DFT results

formula	space group	case	functional	remark	formation energy [eV per atom]
La4Mn3Sb8	P-4m2	-	GGA-PBE	-	-0.66
ordered Ba$_{0.75}$Ca$_{0.25}$Br$_{2}$	Pm$\bar{3}$m	-	PET-MAD-S 1.6+D3(BJ) (machine-learned potential)	-	-2.68
Al6 N1 P3 Sb2	P3m1	-	PET-OMAD-S (machine-learned potential)	-	-0.29
ordered Mg$_{0.25}$Cd$_{0.25}$Zn$_{0.5}$O	P3m1	-	LDA	-	-1.91
C2 Si1 Ti1	Pmm2	-	GGA-PBEsol	-	0.27
InGaAlP3	Cm	-	PET-OMAD-S+D3(BJ) (machine-learned potential)	-	-0.34
Ag1 Ce1 Sb2	P4/nmm	-	SevenNet-l3i5 (machine-learned potential)	-	-0.67
HfMo2N3	P-6m2	-	GGA-PBE	-	-0.68
PtSi5C5Sn	P3m1	-	SevenNet-l3i5 (machine-learned potential)	-	0.01
Nb1 Te4 W1	P$\bar{6}$m2	-	LDA	doubtful: it includes the strain energy of another functional's geometry	-0.22
Ni3 Si8 Zr1	C222	-	LDA	doubtful: it includes the strain energy of another functional's geometry	-0.14
Co1 Lu3 O6	Cmc2$_{1}$	-	PBE+U	-	-3.38
Ca3 Li1 O6 V1	R$\bar{3}$c	-	PBE+U	-	-2.97
Pb2SSe	P4mm	-	LDA	doubtful: it includes the strain energy of another functional's geometry	-0.54
HfVAlC	P-3m1	P-3m1 order with 25% unlike pairs	vdW-DF-cx	doubtful: it includes the strain energy of another functional's geometry	-0.57
VMoN2	P3m1	-	GGA-PBE	-	-0.78
ordered GeS$_{0.5}$Se$_{0.5}$	R$\bar{3}$m	-	MACE-MPA-0 (machine-learned potential)	-	-0.20
Al2 Se2 Te1	R3m	-	PBE+D3(BJ)	-	-0.60
ordered WSe$_{1.5}$Te$_{0.5}$	P3m1	-	GGA-PBE	doubtful: it includes the strain energy of another functional's geometry	-0.35
La2TaNbO8	C2	-	MACE-MPA-0 (machine-learned potential)	-	-3.36
B4 In1 Ta1	Pmmm	-	GGA-PBEsol	doubtful: it includes the strain energy of another functional's geometry	0.12
Sn2SbTaO6	I4/m	-	r²SCAN	doubtful: it includes the strain energy of another functional's geometry	-1.64
GeSSe	P3m1	-	PBE+D3(BJ)	-	-0.24
Li3 Se2 Ta1 Te2	Cc	-	r²SCAN	doubtful: it includes the strain energy of another functional's geometry	-0.99